DFT results

compound	case	functional	remark	free-surface segregation energy from a substitutional site in bulk Ir (negative if bound) (solute at its most stable site on either fracture surface) [eV]
Sc at the fcc Ir Σ5 (210)[001] symmetric tilt GB	one segregated atom for every 0.83 nm² of boundary	r2SCAN meta-GGA	not checked against measurements; the fracture surfaces are metastable	-1.42